Computed values

compound	space group	case	method	result	lab value
ordered CsIn$_{0.5}$Ga$_{0.5}$Br$_{3}$	No. 225	-	r2SCAN+rVV10	density 4.45 g/cm³; cohesive energy 3.00 eV/atom	-
Th$_{3}$NiRu$_{2}$	No. 63	-	r²SCAN	density 11.92 g/cm³; energy above competing phases -6 meV/atom; cohesive energy 6.37 eV/atom; states at Fermi level 0.57 per eV per atom	-
Cs$_{3}$Bi$_{3}$O$_{8}$	No. 164	-	r2SCAN+D3	density 6.45 g/cm³; energy above competing phases 98 meV/atom	-
PbSbO2Br	Cmcm	-	r2SCAN+rVV10	density 7.45 g/cm³; energy above competing phases -64 meV/atom; cohesive energy 4.01 eV/atom	-
ScPdZn$_{2}$	No. 63	-	r²SCAN	density 7.05 g/cm³; energy above competing phases 34 meV/atom; cohesive energy 3.32 eV/atom; states at Fermi level 0.53 per eV per atom	-
LaBr$_{2}$	No. 194	-	GGA-PBE	density 4.24 g/cm³; energy above competing phases 4 meV/atom; cohesive energy 4.15 eV/atom	-
Cs$_{2}$SnOSe$_{2}$	No. 12	-	r2SCAN+rVV10	density 4.37 g/cm³; cohesive energy 3.55 eV/atom	-
NbMnSb	No. 216	-	r²SCAN	density 7.96 g/cm³; energy above competing phases 121 meV/atom; cohesive energy 4.22 eV/atom; states at Fermi level 0.34 per eV per atom	-
NaTl$_{2}$	No. 139	-	r²SCAN	density 8.55 g/cm³; energy above competing phases -11 meV/atom; cohesive energy 1.88 eV/atom; states at Fermi level 0.34 per eV per atom	-
LiV$_{5}$O$_{8}$	No. 166	-	r²SCAN	density 4.47 g/cm³; cohesive energy 5.98 eV/atom	-
YPd$_{2}$Al$_{3}$	No. 191	-	GGA-PBE	density 5.97 g/cm³; cohesive energy 4.51 eV/atom; states at Fermi level 0.41 per eV per atom	-
Li$_{2}$Rh$_{3}$	No. 62	-	r2SCAN+rVV10	density 7.92 g/cm³; energy above competing phases 147 meV/atom; cohesive energy 4.12 eV/atom; states at Fermi level 0.96 per eV per atom	-
Rh$_{2}$MoO$_{6}$	No. 136	-	GGA-PBE	density 6.70 g/cm³; energy above competing phases 29 meV/atom; cohesive energy 5.29 eV/atom; states at Fermi level 0.56 per eV per atom	-
ScCu2	I4/mmm	-	r²SCAN	density 6.42 g/cm³; cohesive energy 4.18 eV/atom; states at Fermi level 0.36 per eV per atom	-
CsAc$_{2}$CuSe$_{4}$	No. 63	-	r2SCAN+rVV10	density 6.24 g/cm³; energy above competing phases 10 meV/atom; cohesive energy 4.75 eV/atom	-
Ba2MgZn3Bi4	C222	-	r2SCAN+rVV10	density 7.48 g/cm³; cohesive energy 2.68 eV/atom; states at Fermi level 0.042 per eV per atom	-
LiFeS$_{2}$	No. 8	-	r²SCAN	density 2.66 g/cm³; energy above competing phases 96 meV/atom; cohesive energy 3.86 eV/atom	-
LaOsSi	No. 129	-	GGA-PBE	density 9.08 g/cm³; energy above competing phases -48 meV/atom; cohesive energy 6.37 eV/atom; states at Fermi level 0.76 per eV per atom	-
MnRhH$_{2}$	No. 123	-	r²SCAN	density 8.28 g/cm³; energy above competing phases -3 meV/atom; cohesive energy 3.55 eV/atom; states at Fermi level 0.08 per eV per atom	-
Na$_{2}$PdO$_{2}$	No. 12	spin polarisation off	r2SCAN+rVV10	density 4.71 g/cm³; cohesive energy 3.71 eV/atom	Na2PdO2 (orthorhombic): density 4.6 g/cm³ (X-ray density, X-ray diffraction)
Ti8Ir3B6	Cmmm	-	r²SCAN	density 8.57 g/cm³; energy above competing phases 24 meV/atom; cohesive energy 6.60 eV/atom; states at Fermi level 0.42 per eV per atom	-
LaPtAs	No. 194	-	r²SCAN	density 10.05 g/cm³; cohesive energy 5.63 eV/atom; states at Fermi level 0.21 per eV per atom	-
Cs$_{2}$NiTe$_{2}$	No. 2	-	r²SCAN	density 4.64 g/cm³; energy above competing phases 52 meV/atom; cohesive energy 2.92 eV/atom	-
CmTaO$_{4}$	No. 13	-	r²SCAN	density 10.41 g/cm³; energy above competing phases -59 meV/atom; cohesive energy 7.27 eV/atom	-